First-principles data

When the reaction Ta((CH3)3CN)(N(CH3)2)* → Ta(N(CH3)2)* + (CH3)3CN* on Al-terminated Al3Ta(110) precovered with 17.2 Al per nm² (periodic surface cell of 1.4 square nanometres) is calculated with rev-vdW-DF2 (remark: the barrier may be too high, as the path starts above the reactants' lowest state; the saddle has no imaginary mode on a rigid slab; the surface itself rearranges; a lower path, on which other bonds change too, may exist), the Ta–N distance in the transition state, breaking bond is 3.17 Å, the net atomic Bader charges summed over the adsorbate in the transition state is -1.90 e and the ΔZPE‡ (forward) is -0.01 eV.